[DFT (r2SCAN)] InGaZnO4 (amorphous, quench rate = 3 K/ps), O atom (bonded to 3 In and 1 Zn at 1.97 to 2.29 Å), sample 1, generated by quenching, no defect introduced (remark: such values missed their lab check; a learned potential made the glass): NQCC C_Q for ¹⁷O = 1.62 MHz, electric field gradient asymmetry parameter = 0.73